DFT results

CoSrO6I [P312, #149] by DFT-PBEsol → bulk modulus 108 GPa
AgBa2O2F [R-3m, #166] by DFT-r2SCAN → bulk modulus 51 GPa
Zr-Co-Ni compound Zr2Co2Ni [Immm, #71] by DFT-PBEsol → bulk modulus 176 GPa
CuNO3 (copper(I) nitrate) [R-3c, #167] by DFT-PBEsol → bulk modulus 80 GPa
Pd-Pt-Ag compound PdPtAg10 [C2/m, #12] by MACE-MPA-0 (machine-learned potential) → bulk modulus 96 GPa
Ta-Mo compound Ta3Mo5 [Im-3m, #229] by PET-OMAD-S (machine-learned potential) → bulk modulus 230 GPa
As2SnSe5 [P1, #1] by r2SCAN+D3(BJ) → bulk modulus 12 GPa
Sr5Mg3Ge4 (strontium magnesium germanide) [P-43m, #215] by DFT-r2SCAN → bulk modulus 35 GPa
W2Nb4C5Si [P3m1] by PET-OMat-S (machine-learned potential) → bulk modulus 267 GPa
ZnCs2Cl2F3 [Cmmm, #65] by SevenNet-l3i5 (machine-learned potential) → bulk modulus 21 GPa
VCuLi2S3Se [Cm, #8] by DFT-PBEsol → bulk modulus 18 GPa
Hf-Pt-Pd-Ag compound HfPtPdAg [I-4m2, #119] by DFT-HSE06 → bulk modulus 182 GPa
Ta-Ru-Pt compound TaRu2Pt [I-4m2, #119] by DFT-PBEsol → bulk modulus 306 GPa
TiTaAl2 [Cmmm] by DFT-r2SCAN → bulk modulus 145 GPa
Sc-Cu-Au compound ScCu4Au [F-43m, #216] by DFT-PBEsol → bulk modulus 150 GPa
Hf-Ga-Bi compound Hf2GaBi3 [P-4m2, #115] by DFT-PBEsol → bulk modulus 88 GPa
RbCdGaBr6 [P312] by PET-OMAD-S (machine-learned potential) → bulk modulus 16 GPa
Rh-Zn compound Rh5Zn [Cmmm, #65] by DFT-PBEsol → bulk modulus 255 GPa
Cd3BeSeTe3 [Cm, #8] by PET-OMAD-S (machine-learned potential) → bulk modulus 45 GPa
Al2PAs [C2/m] by DFT-PBEsol → bulk modulus 72 GPa
VAg3S3Se [R3m, #160] by DFT-PBEsol → bulk modulus 29 GPa
Li-Mg-Bi compound LiMgBi [R-3m, #166] by PET-OMat-S (machine-learned potential) → bulk modulus 28 GPa
Ir2Si [Fm-3m] by DFT (LDA) → bulk modulus 289 GPa
In4AsPSb2 [Cm, #8] by BEEF-vdW → bulk modulus 41 GPa
Ag3BiSe4 (silver bismuth selenide) [P-43m, #215] by DFT-HSE06 → bulk modulus 43 GPa
LaPd2Si (lanthanum palladium silicide) [R-3m, #166] by HISS → bulk modulus 106 GPa
La2MgO2 [I4/mmm] by SevenNet-l3i5 (machine-learned potential) → bulk modulus 46 GPa
Al4PNSb2 [Amm2, #38] by DFT-HSE06 → bulk modulus 76 GPa
Hf-Ta-Ir-Zn compound HfTaIr4Zn2 [P4/mmm, #123] by DFT-PBEsol → bulk modulus 250 GPa
MgAl2Se4 (magnesium aluminum selenide) [I-42m, #121] by PET-OMat-S+D3(BJ) (machine-learned potential) → bulk modulus 41 GPa
ScNa2PS4 [P2/m, #10] by MACE-MPA-0 (machine-learned potential) → bulk modulus 49 GPa
BaPb2SrO4 (barium lead strontium oxide) [Cmmm, #65] by DFT-PBEsol → bulk modulus 92 GPa